DFT results

When Ga4B2N4AsP in Cm is calculated with rSCAN (remark: doubtful: it includes the strain energy of another functional's geometry), the energy of mixing from Ga2BN2P and Ga2BN2As in the Imm2 structure is 1.644 meV/atom.